K2Cd(SeO4)2·2H2O (P-1) by r2SCAN -> nearest neighbours (H–O) 0.97 Å, nearest neighbours (Se–O) 1.63 Å, nearest neighbours (Cd–O) 2.27 Å, nearest neighbours (K–O) 2.73 Å
ordered ScHf0.5Ti1.5N3 (C2/m, monoclinic) by r2SCAN -> calculated band gap 0.00 eV
MgHfRh2 (P4/mmm, tetragonal) by r2SCAN -> formation energy -0.89 eV per atom
Ba2Cu(AsO4)2 (C2/m) by HSE06 -> calculated least direct gap 4.27 eV